First-principles data

harmonic transition-state theory on rev-vdW-DF2 gives the reaction cyclo[CH(SiI3)CHCHCHCH]* → (Cp)* + SiI3* on Co/Si-terminated CoSi2(110) (remark: this method missed its lab check on barriers) a base-10 logarithm of the forward reaction rate constant in s⁻¹ at 200 °C of 5.7, a base-10 logarithm of the forward reaction rate constant in s⁻¹ at 300 °C of 7.3, a base-10 logarithm of the forward reaction rate constant in s⁻¹ at 400 °C of 8.4, a log10 of the reverse reaction rate per site in s⁻¹ at unit coverages and 300 °C of -2.9 and a log10 of the reactive uptake coefficient per gas-surface collision at T = 300 °C of 0.0.
harmonic transition-state theory on RPBE//rev-vdW-DF2 predicts that the surface reaction CH3N* → CH2N* + H* over θ-CuAl2(101) (Al/Cu termination) has a base-10 logarithm of the forward reaction rate constant in s⁻¹ at 200 °C of -1.3, a base-10 logarithm of the forward reaction rate constant in s⁻¹ at 300 °C of 1.2, a base-10 logarithm of the forward reaction rate constant in s⁻¹ at 400 °C of 2.9 and a log10 of the reverse reaction rate per site in s⁻¹ at unit coverages and 300 °C of 9.2.
harmonic transition-state theory on RPBE//rev-vdW-DF2 gives the reaction SiH3CH3* → CH3* + SiH3* on Si-terminated PtSi(011) (axes b < a < c) precovered with 15.8 Si per nm² (slab area 1.58 × 10⁻¹⁴ cm² per cell) (remark: the search may have missed a lower arrangement of the layer; the reactant is unbound in this method, so this means little) a base-10 logarithm of the forward reaction rate constant in s⁻¹ at 200 °C of -8.7, a base-10 logarithm of the forward reaction rate constant in s⁻¹ at 300 °C of -5.1 and a base-10 logarithm of the forward reaction rate constant in s⁻¹ at 400 °C of -2.6.
harmonic transition-state theory on rev-vdW-DF2 predicts that the reaction Ir(C2H4)2(acac)* → Ir(C2H4)(acac)* + C2H4* on Ir(211) precovered with 2.2 Si per nm² (1.82 nm² cell, acac: acetylacetonate) (remark: this method missed its lab check on clean surfaces' barriers; an adsorbed state may be short-lived; only an estimate, as no saddle converged; may be too fast, as any rise to the separated fragments isn't counted) has a base-10 logarithm of the forward reaction rate constant in s⁻¹ at 200 °C of 6.8, a base-10 logarithm of the forward reaction rate constant in s⁻¹ at 300 °C of 7.8 and a base-10 logarithm of the forward reaction rate constant in s⁻¹ at 400 °C of 8.5.
harmonic transition-state theory on r²SCAN+rVV10//rev-vdW-DF2 predicts that the reaction Hf(NH)F4* → HfF4* + NH* on Hf/N-terminated HfN(100) (remark: the same calculation in rev-vdW-DF2 missed its lab check on barriers) has a base-10 logarithm of the forward reaction rate constant in s⁻¹ at 200 °C of -13.6, a base-10 logarithm of the forward reaction rate constant in s⁻¹ at 300 °C of -9.0, a base-10 logarithm of the forward reaction rate constant in s⁻¹ at 400 °C of -5.8 and a log10 of the reverse reaction rate per site in s⁻¹ at unit coverages and 300 °C of 8.2.
harmonic transition-state theory on rev-vdW-DF2 gives the reaction Ru(cymene)(tmm)* + O* → Ru(tmm)* + cyclo[C(CH(CH3)2)CH(O)CHC(CH3)CHCH]* on Ru(0001) precovered with 7.5 O per nm² (1.59 nm² cell, cymene: p-cymene, tmm: trimethylenemethane) (remark: this method missed its lab check on clean surfaces' barriers; only an estimate, as no saddle converged; may be too fast, as any rise to the separated fragments isn't counted) a log₁₀(k_1/s⁻¹), forward step, per site with θ = 1 for each adsorbed reactant, T = 200 °C of -14.9, a log₁₀(k_1/s⁻¹), forward step, per site with θ = 1 for each adsorbed reactant, T = 300 °C of -10.0 and a log₁₀(k_1/s⁻¹), forward step, per site with θ = 1 for each adsorbed reactant, T = 400 °C of -6.6.
harmonic transition-state theory on r²SCAN+rVV10//rev-vdW-DF2 predicts that SiH2Cl2* dissociation to SiHCl2* + H* on the Ni/Si termination of NiSi(111), Cp-precovered at 1.9 nm⁻² (slab area 1.54 × 10⁻¹⁴ cm² per cell) (remark: the same calculation in rev-vdW-DF2 missed its lab check on clean surfaces' barriers; an adsorbed state may be short-lived; getting through the layer probably has a higher barrier; no saddle, as the path falls straight to the products) has a base-10 logarithm of the forward reaction rate constant in s⁻¹ at 200 °C of 12.9, a base-10 logarithm of the forward reaction rate constant in s⁻¹ at 300 °C of 12.6 and a base-10 logarithm of the forward reaction rate constant in s⁻¹ at 400 °C of 12.3.
harmonic transition-state theory on RPBE//rev-vdW-DF2 predicts that the splitting of adsorbed AlH(CH3)2 into adsorbed Al(CH3)2 and one hydrogen adatom on Al-terminated Al3Ti(110) with aluminum predeposited at an areal density of 17.1 atoms/nm² (slab area 1.4 × 10⁻¹⁴ cm² per cell) has a base-10 logarithm of the forward reaction rate constant in s⁻¹ at 200 °C of 7.2, a base-10 logarithm of the forward reaction rate constant in s⁻¹ at 300 °C of 8.1, a base-10 logarithm of the forward reaction rate constant in s⁻¹ at 400 °C of 8.8, a log10 of the reverse reaction rate per site in s⁻¹ at unit coverages and 300 °C of 10.7 and a log10 of the reactive uptake coefficient per gas-surface collision at T = 300 °C of -3.9.
harmonic transition-state theory on r²SCAN+rVV10//rev-vdW-DF2 predicts that the reaction Rh(EtCp)(cod)* → Rh(cod)* + (EtCp)* on Rh(211) (cod: 1,5-cyclooctadiene) (remark: the same calculation in rev-vdW-DF2 missed its lab check on barriers; an adsorbate's ring lies on the surface, and has nearly left its metal; the barrier may be far too high, as the path may not begin at the reactant's lowest pose; the slab's lower magnetic state isn't used) has a base-10 logarithm of the forward reaction rate constant in s⁻¹ at 200 °C of 8.2, a base-10 logarithm of the forward reaction rate constant in s⁻¹ at 300 °C of 9.1 and a base-10 logarithm of the forward reaction rate constant in s⁻¹ at 400 °C of 9.7.
harmonic transition-state theory on optB88-vdW//rev-vdW-DF2 predicts that the reaction Mo(N(CH3)2)4* + H* → Mo(N(CH3)2)3* + HN(CH3)2* on Si-terminated tetragonal MoSi2(112) precovered with 4.8 H per nm² (slab area 1.65 × 10⁻¹⁴ cm² per cell) (remark: the same calculation in rev-vdW-DF2 missed its lab check on clean surfaces' barriers; the barrier may be too low, as DFT didn't follow the whole path; DFT didn't follow the whole path; may be too fast, as any rise to the separated fragments isn't counted) has a log₁₀(k_1/s⁻¹), forward step, per site with θ = 1 for each adsorbed reactant, T = 200 °C of -2.8, a log₁₀(k_1/s⁻¹), forward step, per site with θ = 1 for each adsorbed reactant, T = 300 °C of 0.0 and a log₁₀(k_1/s⁻¹), forward step, per site with θ = 1 for each adsorbed reactant, T = 400 °C of 1.9.
harmonic transition-state theory on RPBE//rev-vdW-DF2 predicts that the reaction SiH3Cl* → SiH2Cl* + H* on Si-terminated Mo3Si(110) precovered with 3.7 PF3 per nm² (slab area 1.35 × 10⁻¹⁴ cm² per cell) (remark: the layer rearranges into a higher form than its reference, and a lower one may exist; the reactant is unbound in this method, so this means little) has a base-10 logarithm of the forward reaction rate constant in s⁻¹ at 200 °C of 10.8, a base-10 logarithm of the forward reaction rate constant in s⁻¹ at 300 °C of 11.2 and a base-10 logarithm of the forward reaction rate constant in s⁻¹ at 400 °C of 11.6.
harmonic transition-state theory on optB88-vdW//rev-vdW-DF2 predicts that the reaction Ti(N(CH3)2)2Cl2* → Ti(N(CH3)2)2Cl* + Cl* on Al-terminated γ-TiAl(110) precovered with 3.7 N(CH3)2 per nm² (slab area 1.37 × 10⁻¹⁴ cm² per cell) (remark: the same calculation in rev-vdW-DF2 missed its lab check on clean surfaces' barriers; the program warned about an electronic state; the layer rearranges into a higher form than its reference, and a lower one may exist; may be too fast, as any rise to the separated fragments isn't counted) has a base-10 logarithm of the forward reaction rate constant in s⁻¹ at 200 °C of -6.5, a base-10 logarithm of the forward reaction rate constant in s⁻¹ at 300 °C of -3.9, a base-10 logarithm of the forward reaction rate constant in s⁻¹ at 400 °C of -2.1 and a log10(reaction probability per collision from the gas) at 300 °C, site blocking by the layer ignored of -14.8.
harmonic transition-state theory on rev-vdW-DF2 gives the reaction Sc(MeCp)3* → Sc(cyclo[C(CH2)CHCHCHCH])(MeCp)2* + H* on Al/Sc-terminated Al3Sc(111) precovered with 15.3 Al per nm² (2.03 nm² cell) (remark: this method missed its lab check on clean surfaces' barriers; the surface itself rearranges; may be too fast, as any rise to the separated fragments isn't counted) a base-10 logarithm of the forward reaction rate constant in s⁻¹ at 200 °C of 2.8, a base-10 logarithm of the forward reaction rate constant in s⁻¹ at 300 °C of 4.5, a base-10 logarithm of the forward reaction rate constant in s⁻¹ at 400 °C of 5.7 and a log10 of the reactive uptake coefficient per gas-surface collision at T = 300 °C of -2.1.
harmonic transition-state theory on rev-vdW-DF2 gives PF2_ads → PF_ads + F_ads on silicon-terminated Mo5Si3(110) (remark: this method missed its lab check on barriers) a base-10 logarithm of the forward reaction rate constant in s⁻¹ at 200 °C of 4.2, a base-10 logarithm of the forward reaction rate constant in s⁻¹ at 300 °C of 5.7, a base-10 logarithm of the forward reaction rate constant in s⁻¹ at 400 °C of 6.7 and a log10 of the reverse reaction rate per site in s⁻¹ at unit coverages and 300 °C of 4.6.
harmonic transition-state theory on rev-vdW-DF2 predicts that the reaction of adsorbed HI with adsorbed F to give adsorbed HF and adsorbed I on Mo(110) pre-covered with 10.7 F atoms per nm² (slab area 1.12 × 10⁻¹⁴ cm² per cell) (remark: this method missed its lab check on clean surfaces' barriers; an adsorbed state may be short-lived; the layer rearranges into a higher form than its reference, and a lower one may exist; the layer has a lower arrangement that the search missed) has a log₁₀(k_1/s⁻¹), forward step, per site with θ = 1 for each adsorbed reactant, T = 200 °C of 10.3, a log₁₀(k_1/s⁻¹), forward step, per site with θ = 1 for each adsorbed reactant, T = 300 °C of 10.6, a log₁₀(k_1/s⁻¹), forward step, per site with θ = 1 for each adsorbed reactant, T = 400 °C of 10.9 and a log10 of the reverse reaction rate per site in s⁻¹ at unit coverages and 300 °C of 3.0.
harmonic transition-state theory on RPBE//rev-vdW-DF2 gives the reaction Ru(Me-amd)(CO)* → Ru(Me-amd)* + CO* on Al/Ru-terminated RuAl(110) (Me-amd: N,N'-dimethylacetamidinate) a base-10 logarithm of the forward reaction rate constant in s⁻¹ at 200 °C of 7.9, a base-10 logarithm of the forward reaction rate constant in s⁻¹ at 300 °C of 8.9, a base-10 logarithm of the forward reaction rate constant in s⁻¹ at 400 °C of 9.6 and a log10 of the reverse reaction rate per site in s⁻¹ at unit coverages and 300 °C of -1.8.
harmonic transition-state theory on RPBE//rev-vdW-DF2 gives the reaction Ni(CH2CHCH2)(Cp)* → Ni(CH2CHCH)(Cp)* + H* on Ni-terminated δ-Ni2Si(100) (axes b < a < c) precovered with 2.9 N(CH3)2 per nm² (slab area 1.05 × 10⁻¹⁴ cm² per cell) (remark: the layer rearranges into a higher form than its reference, and a lower one may exist; an adsorbate's ring lies on the surface, and has nearly left its metal; the surface itself rearranges; may be too fast, as any rise to the separated fragments isn't counted; the reactant is unbound in this method, so this means little) a base-10 logarithm of the forward reaction rate constant in s⁻¹ at 200 °C of 6.3, a base-10 logarithm of the forward reaction rate constant in s⁻¹ at 300 °C of 7.5 and a base-10 logarithm of the forward reaction rate constant in s⁻¹ at 400 °C of 8.4.
harmonic transition-state theory on r²SCAN+rVV10//rev-vdW-DF2 gives C2H2* dissociation to CHC* and H* on C54-phase TiSi2(131) with mixed Si/Ti termination (indexed with a < b < c) (remark: the same calculation in rev-vdW-DF2 missed its lab check on barriers) a base-10 logarithm of the forward reaction rate constant in s⁻¹ at 200 °C of -0.3, a base-10 logarithm of the forward reaction rate constant in s⁻¹ at 300 °C of 2.1, a base-10 logarithm of the forward reaction rate constant in s⁻¹ at 400 °C of 3.9, a log10 of the reverse reaction rate per site in s⁻¹ at unit coverages and 300 °C of 6.1 and a log10 of the reactive uptake coefficient per gas-surface collision at T = 300 °C of 0.0.
harmonic transition-state theory on r²SCAN+rVV10//rev-vdW-DF2 predicts that the reaction Ni(CH2CHCH2)(Cp)* → Ni(cyclo[CCHCHCHCH])(CH2CHCH2)* + H* on Al/Ni-terminated NiAl(110) precovered with 3.0 (Cp) per nm² (slab area 1.64 × 10⁻¹⁴ cm² per cell) (remark: the same calculation in rev-vdW-DF2 missed its lab check on clean surfaces' barriers; may be too fast, as any rise to the separated fragments isn't counted) has a base-10 logarithm of the forward reaction rate constant in s⁻¹ at 200 °C of -2.9, a base-10 logarithm of the forward reaction rate constant in s⁻¹ at 300 °C of -0.3, a base-10 logarithm of the forward reaction rate constant in s⁻¹ at 400 °C of 1.5 and a log10(reaction probability per collision from the gas) at 300 °C, site blocking by the layer ignored of -12.7.
harmonic transition-state theory on RPBE//rev-vdW-DF2 gives the CH3CHC–H bond-breaking step CH3CH2C* → CH3CHC* + H* on Al-terminated D023-ZrAl3(110) a base-10 logarithm of the forward reaction rate constant in s⁻¹ at 200 °C of 5.8, a base-10 logarithm of the forward reaction rate constant in s⁻¹ at 300 °C of 6.9, a base-10 logarithm of the forward reaction rate constant in s⁻¹ at 400 °C of 7.7 and a log10 of the reverse reaction rate per site in s⁻¹ at unit coverages and 300 °C of 8.3.
harmonic transition-state theory on optB88-vdW//rev-vdW-DF2 predicts that the reaction SiH3N(CH3)2* → N(CH3)2* + SiH3* on Si-terminated MnP-type RhSi(011) (axes b < a < c) precovered with 3.8 N(CH3)2 per nm² (slab area 1.58 × 10⁻¹⁴ cm² per cell) (remark: the same calculation in rev-vdW-DF2 missed its lab check on clean surfaces' barriers; an adsorbed state may be short-lived; it may split as it lands; the layer rearranges into a higher form than its reference, and a lower one may exist; only an estimate, as no saddle converged; may be too fast, as any rise to the separated fragments isn't counted) has a base-10 logarithm of the forward reaction rate constant in s⁻¹ at 200 °C of 7.1, a base-10 logarithm of the forward reaction rate constant in s⁻¹ at 300 °C of 7.8 and a base-10 logarithm of the forward reaction rate constant in s⁻¹ at 400 °C of 8.2.
harmonic transition-state theory on optB88-vdW//rev-vdW-DF2 gives the reaction SiHF* → SiF* + H* on Si-terminated HfSi(210) (axes b < c < a) (remark: the same calculation in rev-vdW-DF2 missed its lab check on barriers) a base-10 logarithm of the forward reaction rate constant in s⁻¹ at 200 °C of 7.7, a base-10 logarithm of the forward reaction rate constant in s⁻¹ at 300 °C of 8.7, a base-10 logarithm of the forward reaction rate constant in s⁻¹ at 400 °C of 9.4 and a log10 of the reverse reaction rate per site in s⁻¹ at unit coverages and 300 °C of 11.1.
harmonic transition-state theory on r²SCAN+rVV10//rev-vdW-DF2 predicts that CH2OH* → CHOH* + H*, Al/Cu-terminated η2-CuAl(001), axes b < c < a (remark: the same calculation in rev-vdW-DF2 missed its lab check on barriers) has a base-10 logarithm of the forward reaction rate constant in s⁻¹ at 200 °C of -5.0, a base-10 logarithm of the forward reaction rate constant in s⁻¹ at 300 °C of -1.7, a base-10 logarithm of the forward reaction rate constant in s⁻¹ at 400 °C of 0.7 and a log10 of the reverse reaction rate per site in s⁻¹ at unit coverages and 300 °C of 6.1.
harmonic transition-state theory on optB88-vdW//rev-vdW-DF2 gives the reaction Ni(tmeda)(C2H4)Cl* → Ni(tmeda)Cl* + C2H4* on Al-terminated Ni2Al3(10-11) (tmeda: tetramethylethylenediamine) (remark: the same calculation in rev-vdW-DF2 missed its lab check on barriers; the saddle has no imaginary mode on a rigid slab) a base-10 logarithm of the forward reaction rate constant in s⁻¹ at 200 °C of 12.8, a base-10 logarithm of the forward reaction rate constant in s⁻¹ at 300 °C of 12.8, a base-10 logarithm of the forward reaction rate constant in s⁻¹ at 400 °C of 12.7 and a log10 of the reverse reaction rate per site in s⁻¹ at unit coverages and 300 °C of -4.2.